With transition-state theory on HSE06-D3(BJ)//r²SCAN+rVV10, we obtain for the reaction PH2(tBu) → C4H10P* + H* (by P-H scission, with the H going to the surface's N, opening one of the surface's Si-N bonds; PH2(tBu) = (tert-butyl)phosphine) on amorphous Si3N4, surface groups: 4.3 NH2/nm² + 4.3 NH/nm² (1.16 nm² cell, gas at 10 Pa) (remark: r2SCAN+rVV10 missed its lab check on sticking probabilities; its edge-sharing tetrahedra may be unusually reactive; one patch of a glass that a learned potential made; the product can fall back, so it assumes a further step that takes 1 s; the slab has a lower form) a log10(net TOF / s⁻¹) at 150 °C, without competing reactions of -17.4, a log10(net TOF / s⁻¹) at 250 °C, without competing reactions of -16.7, a log10(net TOF / s⁻¹) at 350 °C, without competing reactions of -16.2 and a log10(net TOF / s⁻¹) at 450 °C, without competing reactions of -15.8.